Relaxed structures from a DFT study of an O vacancy near the interface of SiO2 on Ge(001)

They can include metastable forms and reference structures, such as a clean host or a free molecule. Learned potentials proposed many of the starting structures, and made any amorphous part.

A periodic cell (Ge96H4O70Si30), relaxed in HSE06:
200
Lattice="11.3532 0 0 0 11.3532 0 -0.0758 -0.4005 28.642" pbc="T T T"
O 8.109 7.904 0.025
O 0.005 5.687 0.366
O 5.672 11.206 0.395
Ge 9.949 10.114 0.506
Ge 6.941 6.861 0.822
Ge 10.294 4.368 0.86
Ge 6.744 1.101 1.04
Ge 2.047 1.823 1.103
Ge 3.692 3.667 1.058
Ge 1.187 6.771 1.105
Ge 4.571 10.02 1.089
Ge 8.462 5.457 2.149
Ge 11.232 8.577 2.099
Ge 8.54 11.26 2.193
Ge 0.088 2.733 2.274
Ge 5.508 2.704 2.372
Ge 2.751 5.458 2.417
Ge 5.701 8.319 2.369
Ge 2.896 11.273 2.375
Ge 9.859 7.028 3.549
Ge 9.931 1.322 3.64
Ge 1.359 9.825 3.638
Ge 7.057 4.107 3.66
Ge 4.211 6.929 3.729
Ge 7.181 9.783 3.693
Ge 4.259 1.257 3.884
Ge 1.354 4.111 3.864
Ge 8.486 2.706 5.085
Ge 5.663 5.528 5.12
Ge 11.249 5.618 5.09
Ge 2.764 8.385 5.084
Ge 8.528 8.358 5.125
Ge 11.323 11.24 5.09
Ge 2.801 2.686 5.232
Ge 5.723 11.168 5.161
Ge 9.862 4.168 6.514
Ge 1.354 6.981 6.539
Ge 7.064 6.964 6.532
Ge 4.208 9.778 6.521
Ge 9.927 9.801 6.535
Ge 1.354 1.273 6.579
Ge 7.101 1.282 6.555
Ge 4.245 4.129 6.576
Ge 11.289 2.741 7.933
Ge 5.621 8.362 7.937
Ge 5.656 2.692 7.976
Ge 8.456 5.55 7.97
Ge 2.789 5.552 7.952
Ge 11.317 8.395 7.987
Ge 2.791 11.2 7.957
Ge 8.498 11.207 7.961
Ge 4.209 1.265 9.378
Ge 9.894 1.312 9.354
Ge 1.37 4.126 9.379
Ge 7.056 4.127 9.399
Ge 4.209 6.963 9.375
Ge 9.876 6.966 9.399
Ge 1.373 9.817 9.409
Ge 7.03 9.791 9.355
Ge 11.293 -0.08 10.792
Ge 2.782 2.68 10.795
Ge 8.472 2.686 10.791
Ge 5.615 5.538 10.798
Ge 11.306 5.539 10.808
Ge 2.806 8.391 10.79
Ge 8.432 8.395 10.8
Ge 5.616 11.191 10.796
Ge 7.047 1.254 12.195
Ge 4.213 4.09 12.203
Ge 9.898 4.076 12.215
Ge 1.381 6.994 12.19
Ge 7.006 6.976 12.232
Ge 9.822 9.884 12.181
Ge 1.358 1.289 12.263
Ge 4.194 9.794 12.253
Ge 11.29 8.498 13.508
Ge 5.642 2.644 13.609
Ge 2.797 5.531 13.574
Ge 8.445 5.504 13.559
Ge 2.745 -0.167 13.684
Ge 8.4 -0.121 13.707
Ge 11.289 2.682 13.715
Ge 5.576 8.373 13.704
Ge 9.904 6.994 14.81
Ge 7.068 4.069 15.001
Ge 4.17 1.276 15.053
Ge 1.332 4.222 15.053
Ge 4.129 6.942 15.094
Ge 1.328 9.767 15.126
Ge 9.841 1.267 15.17
Ge 6.96 9.795 15.159
Ge 0.368 6.186 16.192
Ge 3.019 3.014 16.308
Ge 5.46 5.295 16.338
Ge 2.227 7.849 16.34
Ge 8.677 8.459 16.284
Ge 8.777 3.061 16.433
Ge 10.994 10.911 16.539
Ge 5.502 -0.115 16.558
H 9.858 4.131 16.593
O 9.958 9.521 16.831
O 4.211 4.181 16.902
O 6.603 0.967 17.412
O 2.368 2.358 17.826
O 6.41 5.699 17.786
O 10.869 6.069 17.753
O 8.212 7.655 17.775
H 2.518 8.156 17.808
O 4.535 10.437 17.838
O 8.346 2.705 18.118
O 5.642 8.111 18.114
O 11.239 -0.001 18.247
Si 6.869 7.099 18.455
Si 7.038 1.921 18.644
O 1.285 4.568 18.766
Si 5.115 9.392 18.94
O 5.871 2.946 19.039
Si 2.167 3.275 19.137
Si 0.141 5.626 19.171
O 8.902 10.534 19.316
Si 10.489 10.752 19.557
O 3.542 3.841 19.725
O 6.357 10.026 19.718
O 0.778 6.918 19.907
O 7.316 1.09 19.995
O 4.055 8.885 20.03
O 11.036 9.292 19.953
O 10.376 4.948 20.097
O 7.15 7.049 20.064
Si 5.055 3.687 20.192
Si 7.61 10.875 20.21
O 1.482 2.417 20.324
O 5.57 5.167 20.49
O 10.688 0.404 20.807
Si 0.481 8.222 20.813
O 9.489 2.72 21.217
Si 6.82 5.898 21.163
Si 9.557 4.327 21.328
O 8.063 4.893 21.284
O 1.849 8.917 21.314
Si 3.371 8.403 21.403
O 3.325 6.776 21.512
O 5.105 2.931 21.623
O 1.63 4.535 21.824
O 7.844 10.569 21.771
Si 10.304 1.507 21.914
Si 1.526 2.891 21.876
O 11.084 7.728 22.166
Si 2.632 5.658 22.473
O 0.268 2.174 22.577
O 2.808 2.395 22.703
O 10.298 4.701 22.723
O 6.415 6.382 22.663
O 4.092 9.087 22.683
Si 4.178 3.221 22.919
O 9.432 0.813 23.09
O 3.825 4.789 23.142
Si 8.021 0.031 23.155
O 6.814 1.082 23.337
O 1.745 6.502 23.52
Si 0.411 7.424 23.611
O 4.414 0.116 23.914
O 8.316 5.41 24.141
Si 4.113 9.885 24.11
O 4.936 2.666 24.21
Si 9.902 5.225 24.195
Si 7.012 6.328 24.177
Si 5.553 1.184 24.335
O 0.849 8.831 24.262
O 7.91 10.351 24.386
O 10.678 6.615 24.49
O 7.456 7.817 24.554
O 5.417 9.379 24.969
Si 7.021 9.24 25.153
Si 2.023 9.443 25.202
O 10.201 4.178 25.395
O 6.102 5.712 25.388
O 6.045 1.008 25.868
O 8.272 2.467 26.04
O 1.283 10.615 26.076
O 2.487 8.258 26.216
Si 9.187 3.705 26.567
H 9.535 7.802 26.603
O 7.471 9.273 26.716
Si 6.868 2.072 26.765
Si 6.524 4.989 26.795
O 6 3.454 26.865
O 8.154 4.928 26.93
Si 8.626 8.482 27.546
Si 1.018 10.826 27.669
Si 2.581 8.286 27.82
O 9.936 3.25 27.915
O 1.79 0.833 28.07
O 5.951 5.778 28.094
O 7.231 1.491 28.211
H 3.956 3.612 28.258
O 4.064 8.689 28.287
O 10.867 10.927 28.258
O 2.101 6.863 28.369
O 1.607 9.476 28.39

A periodic cell (Ge192H8O141Si60), relaxed in HSE06:
401
Lattice="11.3532 11.3532 0 -11.3532 11.3532 0 -0.0758 -0.4005 28.642" pbc="T T T"
O -3.282 7.941 0.023
O -0.002 5.691 0.363
O -5.704 11.196 0.382
O 5.655 11.217 0.375
O -0.009 17.04 0.367
Ge -1.405 10.116 0.505
Ge 9.839 10.107 0.624
Ge -4.429 6.871 0.814
Ge -4.404 18.212 0.805
Ge -1.064 4.371 0.86
Ge -1.063 15.721 0.88
Ge 3.681 3.669 1.041
Ge -4.63 12.439 1.03
Ge 6.711 12.468 1.042
Ge 1.182 6.769 1.107
Ge -6.835 10.03 1.053
Ge 4.561 10.027 1.077
Ge -9.337 13.192 1.099
Ge 2.032 13.179 1.095
Ge 3.672 15.034 1.051
Ge 1.149 18.136 1.123
Ge -2.901 5.468 2.141
Ge -0.133 8.578 2.1
Ge -0.176 19.921 2.143
Ge -2.828 11.249 2.189
Ge -2.904 16.81 2.159
Ge 0.066 2.73 2.288
Ge -5.701 8.323 2.337
Ge 8.456 11.262 2.268
Ge 0.077 14.074 2.285
Ge 2.749 5.452 2.414
Ge 5.693 8.321 2.352
Ge -8.494 11.279 2.367
Ge 2.88 11.274 2.369
Ge -5.861 14.057 2.36
Ge 5.482 14.077 2.373
Ge 2.733 16.819 2.414
Ge -1.514 7.036 3.543
Ge 1.347 9.829 3.633
Ge -1.443 12.667 3.637
Ge -1.529 18.373 3.577
Ge 1.331 21.184 3.639
Ge 4.206 6.931 3.719
Ge -4.207 9.773 3.67
Ge 7.127 9.77 3.735
Ge 9.906 12.677 3.651
Ge -4.314 15.455 3.655
Ge 7.045 15.471 3.652
Ge 4.19 18.29 3.725
Ge 1.337 4.118 3.864
Ge -7.119 12.614 3.87
Ge 4.238 12.618 3.879
Ge 1.339 15.467 3.864
Ge -0.121 5.628 5.09
Ge -2.854 8.36 5.118
Ge 2.753 8.388 5.079
Ge -5.652 11.169 5.148
Ge -0.044 11.24 5.09
Ge 11.305 11.245 5.1
Ge -2.884 14.055 5.085
Ge 8.466 14.069 5.091
Ge -5.705 16.879 5.119
Ge 5.646 16.886 5.116
Ge -0.124 16.967 5.101
Ge 2.742 19.746 5.084
Ge 5.683 11.174 5.181
Ge -8.568 14.044 5.229
Ge 2.785 14.044 5.233
Ge -2.852 19.707 5.152
Ge -1.504 4.175 6.513
Ge -4.303 6.962 6.529
Ge 1.339 6.987 6.533
Ge -7.157 9.78 6.516
Ge -1.446 9.8 6.524
Ge 4.185 9.777 6.532
Ge -4.271 12.629 6.547
Ge -1.508 15.515 6.517
Ge -4.309 18.306 6.544
Ge 1.336 18.337 6.537
Ge -1.443 21.156 6.539
Ge 1.345 1.276 6.579
Ge 1.342 12.626 6.579
Ge 7.083 12.637 6.555
Ge -7.124 15.481 6.574
Ge 4.231 15.484 6.573
Ge -0.076 2.743 7.933
Ge -5.745 8.363 7.936
Ge 5.605 8.361 7.945
Ge -0.077 14.091 7.938
Ge -2.908 5.552 7.976
Ge 2.776 5.555 7.95
Ge -0.052 8.398 7.987
Ge -8.572 11.201 7.959
Ge -2.87 11.206 7.96
Ge 2.771 11.201 7.968
Ge 8.483 11.211 7.965
Ge -5.709 14.044 7.977
Ge 5.642 14.049 7.98
Ge -2.909 16.896 7.982
Ge 2.776 16.908 7.951
Ge -0.05 19.749 7.994
Ge -1.469 1.312 9.352
Ge 1.36 4.125 9.374
Ge -1.488 6.969 9.4
Ge 4.196 6.96 9.377
Ge -4.334 9.789 9.352
Ge 1.356 9.815 9.415
Ge 7.018 9.793 9.354
Ge -7.152 12.618 9.377
Ge 4.197 12.621 9.379
Ge -1.473 12.662 9.352
Ge -4.31 15.474 9.406
Ge 1.361 15.478 9.375
Ge 7.046 15.479 9.4
Ge -1.489 18.318 9.402
Ge 4.199 18.315 9.373
Ge 1.365 21.169 9.409
Ge -0.069 -0.081 10.796
Ge 2.774 2.682 10.796
Ge -0.052 5.54 10.807
Ge 5.604 5.538 10.806
Ge -8.556 8.389 10.793
Ge -2.933 8.397 10.806
Ge 2.796 8.389 10.794
Ge 8.42 8.397 10.802
Ge -5.743 11.189 10.8
Ge 5.608 11.194 10.801
Ge -0.076 11.274 10.8
Ge -2.888 14.035 10.8
Ge 2.772 14.036 10.801
Ge 8.467 14.039 10.794
Ge -0.051 16.893 10.809
Ge 5.606 16.891 10.802
Ge -1.458 4.078 12.213
Ge 4.204 4.088 12.206
Ge -4.357 6.975 12.235
Ge 1.379 6.984 12.19
Ge 6.995 6.983 12.235
Ge -1.544 9.886 12.186
Ge 9.815 9.88 12.181
Ge -4.309 12.599 12.197
Ge 7.046 12.606 12.193
Ge -1.457 15.431 12.215
Ge 4.209 15.442 12.207
Ge 1.378 18.341 12.192
Ge 1.355 1.289 12.261
Ge -7.166 9.792 12.252
Ge 4.186 9.796 12.251
Ge 1.346 12.646 12.264
Ge -0.067 8.491 13.499
Ge -0.069 19.841 13.511
Ge -2.915 5.499 13.564
Ge 2.792 5.527 13.586
Ge -5.72 13.987 13.609
Ge 5.642 13.994 13.614
Ge -2.915 16.858 13.558
Ge 2.795 16.883 13.581
Ge -0.069 2.68 13.713
Ge -5.786 8.372 13.706
Ge 5.57 8.385 13.71
Ge -8.61 11.187 13.689
Ge -2.959 11.23 13.72
Ge 2.74 11.191 13.686
Ge 8.398 11.229 13.707
Ge -0.074 14.036 13.725
Ge -1.441 6.983 14.805
Ge -1.449 18.334 14.819
Ge -4.282 4.061 15.011
Ge -4.289 15.416 14.988
Ge 1.321 4.214 15.061
Ge 4.128 6.948 15.095
Ge 1.326 9.757 15.112
Ge -7.185 12.623 15.059
Ge 4.17 12.627 15.051
Ge 1.326 15.576 15.058
Ge 4.126 18.294 15.1
Ge 1.329 21.11 15.12
Ge -1.507 1.26 15.158
Ge -4.393 9.779 15.154
Ge 6.965 9.798 15.161
Ge -1.518 12.625 15.179
Ge 0.368 6.182 16.198
Ge 0.365 17.531 16.21
Ge 3.014 3.005 16.318
Ge 5.462 5.294 16.327
Ge 2.229 7.853 16.342
Ge -2.664 8.452 16.274
Ge 3.032 14.373 16.306
Ge 5.469 16.652 16.349
Ge 2.229 19.203 16.349
Ge -2.672 19.809 16.285
Ge -2.56 3.049 16.427
Ge -2.585 14.426 16.432
Ge -0.355 10.904 16.528
Ge 10.997 10.903 16.535
Ge -5.831 11.238 16.55
H -1.477 4.123 16.576
Ge 5.511 11.249 16.56
H -1.499 15.496 16.583
O -1.439 9.56 16.845
O -1.413 20.888 16.848
O 4.203 4.188 16.878
O 4.231 15.526 16.918
O -4.704 12.318 17.375
O 6.573 12.365 17.42
O 2.388 2.349 17.847
O -4.936 5.713 17.795
O -0.488 6.075 17.755
O -3.101 7.634 17.764
H 2.518 8.172 17.808
O 4.557 10.421 17.83
O 2.395 13.714 17.828
O -4.939 17.029 17.781
O -0.48 17.386 17.774
O -3.14 18.995 17.768
H 2.529 19.526 17.811
O -6.773 10.461 17.859
O -2.958 2.672 18.115
O -5.65 8.142 18.119
O 5.643 8.077 18.131
O -3.043 14.113 18.12
O -0.101 0.007 18.236
O -0.073 11.327 18.232
Si -4.445 7.105 18.459
Si 6.881 7.071 18.455
Si -4.339 13.29 18.616
Si 7.067 13.285 18.654
O 1.178 4.478 18.794
O 1.37 15.956 18.754
Si 5.134 9.379 18.934
Si -6.197 9.409 18.954
O -5.561 14.265 18.977
O 5.961 14.362 19.08
Si 2.217 14.641 19.133
Si 2.17 3.268 19.155
Si 0.103 5.61 19.178
Si 0.186 16.964 19.18
O 8.931 10.521 19.325
O -2.421 10.602 19.352
Si -0.819 10.739 19.549
Si 10.517 10.758 19.553
O 3.524 3.97 19.652
O 6.391 10.003 19.695
O -4.97 10.034 19.77
O 3.596 15.156 19.752
O 0.79 6.88 19.91
O -0.33 9.248 19.918
O 0.809 18.276 19.89
O -0.26 20.663 19.949
O -7.298 8.873 19.991
O 4.066 8.906 20.029
O 7.328 12.425 19.99
O -4.065 12.479 19.977
O -1.051 4.995 20.103
O 7.19 6.997 20.058
O -4.14 7.061 20.066
Si -6.339 15.035 20.14
O -0.89 16.237 20.121
Si -3.729 10.927 20.228
Si 7.63 10.859 20.204
Si 5.115 15.094 20.214
O 1.497 13.816 20.319
O 1.61 2.373 20.38
O -5.728 16.459 20.501
O 5.558 16.606 20.475
O -0.646 0.42 20.795
Si 0.482 8.198 20.794
O -0.512 11.726 20.791
Si 0.51 19.571 20.807
O -1.864 2.724 21.207
Si -4.525 5.932 21.17
O -1.785 13.993 21.231
Si -4.476 17.194 21.156
Si -1.826 4.33 21.338
O -3.332 4.869 21.319
O 1.847 8.908 21.284
Si -1.741 15.606 21.329
O -3.233 16.182 21.261
O 1.876 20.249 21.35
Si -7.945 8.4 21.387
Si 3.373 8.409 21.389
O 3.341 6.781 21.488
O -6.373 14.22 21.538
O 3.364 18.133 21.531
O 5.219 14.395 21.671
O 1.648 4.523 21.826
O 7.846 10.553 21.767
O -3.483 10.664 21.793
Si -1.049 1.512 21.906
Si 1.552 2.879 21.922
Si -0.901 12.812 21.911
Si 1.602 14.276 21.87
O 1.672 15.92 21.858
O -0.283 19.045 22.123
O -0.261 7.719 22.156
Si 2.653 5.661 22.45
Si 2.657 17.05 22.517
O 0.262 2.18 22.576
O -7.145 9.085 22.613
O 0.379 13.525 22.59
O 2.909 13.775 22.647
O -1.064 4.698 22.724
O 6.47 6.339 22.651
O -4.922 6.433 22.668
O 4.081 9.096 22.675
O -1.032 15.977 22.74
O -8.567 13.768 22.842
Si -7.17 14.577 22.903
Si 4.246 14.629 22.942
O 3.86 4.801 23.105
O -1.685 12.05 23.104
O 9.432 12.16 23.076
Si -3.173 11.445 23.171
Si 8.027 11.366 23.151
O 3.839 16.18 23.211
O 6.816 12.41 23.345
O -4.184 12.685 23.381
O 1.769 6.508 23.499
O -6.493 11.512 23.541
O 1.749 17.93 23.525
Si 0.431 7.423 23.597
Si 0.354 18.766 23.591
Si -7.011 10.033 23.916
O 4.415 11.469 23.937
O -3.023 5.447 24.148
Si 4.122 9.88 24.11
O -6.282 14.077 24.131
O -3.032 16.695 24.148
Si -1.441 5.234 24.196
Si -4.322 6.371 24.18
O 0.864 8.833 24.243
Si -5.561 12.642 24.215
O 4.969 14.026 24.232
Si -1.446 16.512 24.199
Si -4.316 17.643 24.175
Si 5.561 12.533 24.349
O 0.611 20.203 24.264
O 7.931 10.322 24.375
O -3.404 10.408 24.382
O -0.643 6.611 24.488
O -0.693 17.914 24.467
O 7.482 7.782 24.553
O -3.867 7.859 24.555
O -8.466 10.216 24.573
O -5.888 9.442 24.931
O 5.437 9.356 24.941
Si 7.04 9.21 25.137
Si -4.288 9.292 25.14
Si 2.028 9.443 25.197
Si -9.721 9.525 25.299
O -1.153 4.182 25.394
O -5.235 5.748 25.386
O -1.13 15.498 25.42
O -5.239 17.049 25.388
O -5.264 12.374 25.787
O 6.054 12.358 25.882
O 8.275 13.823 26.047
O 1.282 10.613 26.069
O -3.057 13.801 26.059
O 2.478 8.253 26.212
O -10.548 10.599 26.191
O 2.239 19.711 26.239
Si -2.165 3.711 26.568
H -1.835 7.789 26.608
Si -2.154 15.041 26.589
H -1.735 19.255 26.619
O -3.858 9.32 26.707
O 7.474 9.257 26.705
Si -4.825 5.002 26.785
Si -4.475 13.407 26.751
Si 6.869 13.434 26.772
Si -4.821 16.324 26.795
O -3.196 4.936 26.93
O -5.343 14.788 26.86
O 6.004 14.82 26.852
O -3.192 16.264 26.936
Si -2.731 8.497 27.544
Si 8.639 8.499 27.55
Si 1.012 10.828 27.66
Si 2.572 8.287 27.816
Si -10.536 10.87 27.79
Si 2.448 19.716 27.832
O -1.416 3.255 27.914
O -1.42 14.587 27.944
O -5.408 5.785 28.083
O 5.949 5.751 28.096
O -9.679 12.207 28.071
O 1.779 12.191 28.061
H 3.941 3.624 28.242
O -7.404 8.783 28.221
O -4.144 12.801 28.191
O 7.223 12.864 28.226
O 4.057 8.692 28.278
O -0.491 10.927 28.251
H 3.945 14.982 28.254
O 2.091 6.867 28.369
O 1.602 9.479 28.384
O 2.045 18.274 28.391
O -9.878 9.523 28.461
O 10.75 11.024 28.538
O -3.292 18.785 28.596
